First-principles data

DFT-PBEsol predicts that the (110) face of Sn2HgS3 in I4/mmm (11.5-Å-thick slab) has a specific surface energy of 0.2 J/m².

MACE-MPA-0 (machine-learned potential) gives Sr3HfAl2O9 in P-3m1 a C44 of 71.84 GPa and a Poisson's ratio (Voigt–Reuss–Hill average) of 0.304.

DFT-HSE06 gives the neutral Ca_Rh defect in Ca2RhN2 in I4/mmm (pure-element reservoirs, 25-atom supercell) (remark: doubtful: it includes the strain energy of another functional's geometry) a defect formation energy of 0.2 eV.

DFT-PBEsol gives MgAlGaSnAs4 in I-4 a polycrystalline longitudinal sound velocity of 4.716 km/s, a polycrystalline transverse sound velocity of 2.543 km/s and a θD from elastic constants of 288.6 K.